Calculated properties

rutile tin(IV) oxide (space group P42/mnm), tin-site rhenium, charge +3, atom: Sn with 6 O at 2.02 to 2.23 Å, 3.2 Å from the defect by HSE06 ΔSCF on r2SCAN geometries (remark: such values missed their lab check, which had only other elements) -> Sn 3d core-level binding energy shift from the defect-free crystal 1.44 eV